Compound  Symmetry  System  Functional  Result
LuPb2  I4/mmm  (100) slab, 11.5 Å film  HISS  WF 3.57 eV
Y2Pd4ZnSi3  P-4m2  neutral Y interstitial, 30-atom cell  r2SCAN  max. displacement of host atoms 2.380 Å